compound	space group	method	mean atomic volume [A^3/atom]
SnLa2O	P4/nmm	r2SCAN+rVV10	26.3